{"compound": "PdNiIn2", "space_group": "Fm-3m", "method": "DFT (LDA)", "remark": "without LO-TO splitting", "highest optical phonon frequency at Γ [1/cm]": 165}